Ru2Cd3O9 (P-1, triclinic) | r2SCAN meta-GGA | magnetic moment 0.00 μB/atom
CoAgSr2N2 (Pmmm, orthorhombic) | r2SCAN meta-GGA | volume 18.3 Å³/atom
Mn2HgCuO6 (P-1, triclinic) | HSEsol | volume 10.4 Å³/atom
Fe5P4O16 (P-1, triclinic) | PBEsol+U, on the structure from r2SCAN+U, of the electrons alone, at long wavelengths | birefringence 0.114 | refractive index 1.954
HfK2Te3 (C2/m, monoclinic) | r2SCAN meta-GGA | magnetic moment 0.00 μB/atom
Ag3Zn2SbO6 (R-3c) | HSE06 with spin-orbit coupling, on the junction's k-mesh | computed band gap of the junction's crystal, with spin-orbit coupling 1.78 eV
Y4PdCd (F-43m), (311) surface | r2SCAN meta-GGA | surface energy 1.16 J/m2
(110) Pd7Te surface (Fm-3m, cubic) | r2SCAN meta-GGA | surface energy 1.35 J/m2
Ru2BaO6 (P-31m, trigonal) | r2SCAN meta-GGA | formation energy -1.67 eV/atom
Ti3O5 (C2/m) | r2SCAN meta-GGA | bulk modulus 181 GPa
NbTa2Se2S4 (Cm, monoclinic) | r2SCAN+rVV10, from the Fermi surface | mean plasma frequency 0.43 eV
Hf2MoGe2 (P4/mbm) | r2SCAN meta-GGA | bulk modulus 172 GPa